According to HSE, a silver-for-platinum substitution in Al<sub>3</sub>Pd<sub>3</sub>PtSi [R3] (1 out of 4) (remark: doubtful: it includes the strain energy of another functional's geometry) has a ΔE<sub>sub</sub> of 2.67 eV.